Simulation summary

crystal & symmetry & case & method & remark & result & observed \\
\hline
YCuSnSeS$_{2}$ & Cc, No. 9 & - & DFT-PBEsol & - & direction-averaged hole mass m$_{h}$ (harmonic mean) 0.641 m_e; VRH shear modulus G 27.22 GPa; Hill Young's modulus E$_{H}$ 67.19 GPa; largest normal-mode wavenumber at the simulation cell's Brillouin-zone center 295.8 1/cm; YCuSnS$_{3}$–YCuSnSe$_{3}$ mixing energy (Ama2 endmembers as reference) -4.341 meV/atom; Poisson's ratio from the Hill-averaged bulk and shear moduli 0.234 & - \\
La$_{3}$AlS & Pm$\bar{3}$m, No. 221 & - & DFT-r2SCAN & - & density of electronic states g(E) within roughly 0.2 eV on either side of the Fermi level 0.570 states/eV per atom & - \\
TaNb$_{3}$AsP$_{3}$ & Pmm2, No. 25 & - & rev-vdW-DF2 & - & density of electronic states g(E) within roughly 0.2 eV on either side of the Fermi level 0.134 states/eV per atom & - \\
InGaSe$_{2}$ & P3m1, No. 156 & external pressure of 2 GPa & HSE06+D3 & without LO-TO splitting & top zone-centre optical mode 281 1/cm & - \\
Tl$_{2}$SCl$_{4}$IBr & I4mm, No. 107 & in the unit cell of Cs$_{2}$SCl$_{4}$IBr & DFT-PBEsol & - & lowest optical-branch frequency at the BZ center (negative for an imaginary mode) -38.06 1/cm & - \\
magnesium metasilicate & Ibam, No. 72 & - & DFT-r2SCAN & - & calculated bandgap energy 4.99 eV & MgSiO3 (enstatite, Pbca): band gap = 8.8 eV (300 K, normal-incidence specular reflectance) \\
CdZn$_{5}$Se$_{2}$Te$_{4}$ & P3m1, No. 156 & - & DFT-r2SCAN & - & lowest optical-branch frequency at the BZ center (negative for an imaginary mode) 24.36 1/cm; lattice thermal conductivity at 300 K, averaged over x, y and z 6.550 W/mK; in-plane (⊥ c) lattice thermal conductivity at 300 K 7.307 W/mK; directionally averaged lattice thermal conductivity at 300 K without isotope scattering 6.743 W/mK & - \\
MgCdTe$_{2}$ & I$\bar{4}$2d, No. 122 & - & DFT-PBEsol & - & static k value 9.5 & - \\
Sc2SbTe & R-3m & - & DFT-PBEsol & - & bulk modulus B$_{0}$ 70 GPa & - \\
GeAs$_{2}$Te$_{4}$ & R$\bar{3}$m, No. 166 & -2.4% [1$\bar{1}$00] uniaxial strain & r2SCAN+rVV10 & - & strain-induced change in total energy 4.072 meV/atom; axial stress under uniaxial loading (tensile positive) -1.941 GPa & - \\
Sc2HfS4 & Cmmm & - & DFT-HSE06 & - & cell volume per atom 19.5 Å³/atom & - \\
Pb2Be4S3Se3 & P3m1 & - & vdW-DF3-opt2 & - & heat of formation -0.68 eV atom⁻¹ & - \\
CuVO$_{3}$ & Cmcm, No. 63 & - & DFT-PBEsol & - & density of electronic states g(E) within roughly 0.2 eV on either side of the Fermi level 0.297 states/eV per atom & - \\
NbZn$_{6}$Sn & P4/mmm, No. 123 & - & r2SCAN+SOC & - & heat of formation 0.05 eV atom⁻¹ & - \\
Sn$_{3}$Ge$_{3}$Si$_{2}$ & Pmm2, No. 25 & - & DFT-r2SCAN & - & heat of formation 0.11 eV atom⁻¹ & - \\
Zr$_{2}$Ta$_{2}$Cu & I4/mmm, No. 139 & - & DFT (LDA) & - & density of electronic states g(E) within roughly 0.2 eV on either side of the Fermi level 1.148 states/eV per atom & - \\
Sc$_{4}$CO & P2/m, No. 10 & - & DFT-r2SCAN & - & heat of formation -1.39 eV atom⁻¹ & - \\
W2B & I4/mcm & +4.5% uniaxial strain along [100] & DFT-HSE06 & - & lowest optical-branch frequency at the BZ center (negative for an imaginary mode) -83.37 1/cm & - \\
PdAuAgSn & I$\bar{4}$m2, No. 119 & - & PET-OMat-S (machine-learned potential) & doubtful: it relaxed to a cell whose proportions differ from the given one's by over 8% & lowest optical-branch frequency at the BZ center (negative for an imaginary mode) 83.31 1/cm & - \\
ilmenite-type ZnTiO3 & R-3 & - & PBEsol+DMFT & - & highest long-lived on-site d-electron moment in the paramagnetic (PM) phase 0.033 μB; maximum instantaneous local moment of a d shell 1.173 μB & - \\
HfWB$_{2}$ & Amm2, No. 38 & - & DFT-HSE06 & doubtful: it includes the strain energy of another functional's geometry & heat of formation -0.71 eV atom⁻¹ & - \\
ZrRu2Si & Fm-3m & at 3 GPa & PET-MAD-S 1.6 (machine-learned potential) & - & cell volume per atom 14.4 Å³/atom & - \\
RuPd$_{5}$ & P$\bar{6}$2m, No. 189 & - & DFT-PBEsol & doubtful: two programs disagree under PBEsol & cell volume per atom 14.4 Å³/atom & - \\
scheelite-type barium tungstate & - & - & DD-PBE0 & - & calculated bandgap energy 7.62 eV & - \\
Sc8Zr2ZnIn & I4/mmm & - & MACE-MPA-0 (machine-learned potential) & - & bulk modulus B$_{0}$ 54 GPa & - \\
Ti2Ag5Au & Cmmm & - & SevenNet-l3i5 (machine-learned potential) & - & bulk modulus B$_{0}$ 115 GPa & - \\
rock-salt MgSe & Fm-3m & - & DFT (LDA) & - & calculated bandgap energy 1.70 eV & MgSe (zinc blende, F-43m): band gap = 4.05 eV (300 K) \\
ZnPt2Si2 & C2/m & - & DFT-PBEsol & without LO-TO splitting & top zone-centre optical mode 447 1/cm & - \\
Ca$_{2}$HfVN$_{4}$ & P2/m, No. 10 & - & r2SCAN+rVV10 & doubtful: a missing or small moment may come from starting with too little spin, or none & heat of formation -1.51 eV atom⁻¹ & - \\
Ba3Br2Cl4 & Amm2 & - & DFT-r2SCAN & - & Cl–neighbour distance averaged over the 4 closest atoms 3.314 angstrom & - \\
ScSI & R$\bar{3}$m, No. 166 & in the unit cell of YSI & optB86b-vdW & - & calculated bandgap energy 1.74 eV & - \\
LiNbO3-type magnesium titanate & R3c, No. 161 & - & r2SCANh & - & calculated bandgap energy 4.79 eV & MgTiO3 (geikielite, R-3): band gap = 3.7 eV \\